AsSb3Te6 (No. 11) | r2SCAN+rVV10 | elastic constant C46: 6.0 GPa